Simulation summary

Task: estimate the DFT code (LDA) result for TiC/HfO2 (2.1 nm)/SiO2 (0.5 nm) gate stack with 3 N in the oxygen plane and 3 Hf plus 1 Si in the contact plane.
Answer: VGS(th) -0.163 V, log10(JG) -2.04 A/cm², channel sheet charge density 15.9 10¹²/cm², effective work function (EWF) 4.04 eV and interface separation work (W_sep) 7.12 J m⁻²

Task: estimate the DFT code (LDA) result for NbC/HfO2/SiO2 (t_HfO2 = 1.9 nm, t_SiO2 = 0.7 nm, O plane with 3 N, contact plane with 4 Ga).
Answer: VGS(th) 0.626 V, log10(JG) -6.29 A/cm², effective work function (EWF) 4.83 eV and interface separation work (W_sep) 5.06 J m⁻²

Task: estimate the drift-diffusion with the PBEsol/HSE06 barrier result for TiN on 2.9 nm HfO2 and 0.4 nm SiO2, cap plane with 1 Al and 1 Y, contact plane with 1 Pd and 1 Ru.
Answer: VGS(th) 0.356 V and channel sheet charge density 5.43 10¹²/cm²

Task: estimate the DFT code (PBE) result for HfN/HfO2/SiO2 (t_HfO2 = 2.6 nm, t_SiO2 = 0.5 nm, O plane with 1 C + 2 N, contact plane with 3 Ga, 2nd plane with 3 C + 1 vac.).
Answer: VGS(th) -0.0452 V, log10(JG) -4.66 A/cm², effective work function (EWF) 4.16 eV and interface separation work (W_sep) 5.82 J m⁻²

Task: estimate the DFT code (LDA) result for WC/HfO2 (3 nm)/SiO2 (0.5 nm) with 2 Y in the cap plane and 2 Ta in the contact plane.
Answer: VGS(th) 0.667 V, log10(JG) -10.9 A/cm², channel sheet charge density 0.559 10¹²/cm², effective work function (EWF) 4.88 eV and interface separation work (W_sep) 5.87 J m⁻²

Q: What does VASP (PBE) give for ZrN/2.3 nm HfO2/0.7 nm SiO2 (cap plane: 1 Ti + 1 Zr, O-plane vacancies: 3, contact-plane vacancies: 4)?
A: The VGS(th) is 0.0873 V, the channel sheet charge density is 8.79 10¹²/cm² and the effective work function (EWF) is 4.30 eV.

Task: estimate the VASP (PBE) result for MoC/HfO2 (2.2 nm)/SiO2 (1 nm) with 2 Y in the cap plane and 4 Hf in the contact plane.
Answer: VGS(th) -0.592 V, log10(JG) -2.93 A/cm² and effective work function (EWF) 3.64 eV

Q: What does drift-diffusion with the PBEsol barrier (HSE06 oxide band edges) give for the TaC/HfO2(1.2 nm)/SiO2(0.4 nm) MOS structure whose oxygen plane contains 3 C?
A: The VGS(th) is 0.415 V and the channel sheet charge density is 6.59 10¹²/cm².